Tl2SrPbBr6 (space group R3); SevenNet-l3i5 (machine-learned potential); V/N: 40.6 Å³ per atom
monoclinic Pb2Ti3O8 (space group C2/m), +1.5% biaxial strain in the (010) plane; PBEsol (remark: without LO-TO splitting); maximum zone-center phonon frequency (no LO-TO splitting): 657 cm⁻¹
rhombohedral BaPdCuGa (space group R3m), -1.5% biaxial strain in the (0001) plane; r2SCAN+SOC; N(E) within ~0.2 eV of EF: 0.592 states/eV per atom; average electron speed at the Fermi level: 5.410 10⁵ m/s; average in-plane stress (σxx + σyy)/2 (tensile > 0): -2.277 GPa
cubic spinel cadmium indate, +1% biaxial strain in the (110) plane; r2SCAN+D3(BJ)-ATM; average electronic part of the relative permittivity: 4.411; mean long-wavelength refractive index: 2.100